Within DFT (PBEsol), neutral Sb on the Ge site (SbGe) in Ge2 Sb1 Zr5 [Fmmm] (32 atoms per supercell) is found to have a DOS within ~0.4 eV of EF of 0.811 states/eV per atom. Ir3 S1 Se1 Te4 [Cm] was studied in DFT (PBEsol), where its E_f equals -0.32 eV/atom. Within PBEsol+DMFT, a neutral Ta vacancy (VTa) (next to 3 Al, 12 Mn and 1 Ta) in Al1 Cr1 Mn8 Ta2 [P3m1] (36 atoms per supercell) is found to have a largest local d moment surviving at long times in the paramagnet of 2.501 μ_B and a largest instantaneous d-shell magnetic moment of 3.127 μ_B. A (101) slab of Ni2 Si3 Ti1 [I4/mmm] (d_slab = 11.0 Å) was studied in hybrid DFT (HSE06) (remark: doubtful: it includes the strain energy of another functional's geometry), where its surface energy per unit area equals 1.98 J/m2. A (311) slab of simple cubic polonium (d_slab = 8.0 Å) was studied in DFT (LDA), where its DOS within ~0.2 eV of EF equals 0.368 states/eV per atom. Within PET-OMAD-S (machine-learned potential), Ag2 As1 Se3 [Imm2] is found to have an E_f of -0.04 eV/atom. A sheet of Hf2PtS3Se3 [Cm] (1 layer) was studied in r2SCAN+D3(BJ), where its E_f equals -1.16 eV/atom. Within hybrid DFT (HSE06), a (010) slab of Ge1 Ni1 Pd5 Si2 [Amm2] (d_slab = 5.6 Å) is found to have a DOS within ~0.2 eV of EF of 0.225 states/eV per atom. Within HISS, the (100) surface of YPt2GaGe [P4/nmm] (8.3 Å film) is found to have a work function Φ of 4.28 eV. Within r2SCAN+rVV10, a neutral Sc vacancy (next to 3 In, 10 Sc and 2 Te) in Sc10In3Te3 [P-62m] (32-atom cell, from the pure elements) is found to have a formation enthalpy of 2.57 eV. A Br-on-Se substitution (BrSe) (6-fold site) in Bi3 Se4 [R-3m] (1-in-16 replacement) was studied in r2SCAN+rVV10, where its substitution energy equals 0.30 eV. Within DFT (PBEsol), a (100) slab of Hg1 Na2 Se4 Sn1 [I-4] (d_slab = 10.1 Å) is found to have a theoretical minimum direct band gap of 1.557 eV.